Simulation summary

1. Au2Tm (I4/mmm, tetragonal): rVV10 lattice parameter a 3.729 Å, lattice constant c 9.082 Å; vs expt.: a = 3.648, c = 8.9 Å (MoSi2 type)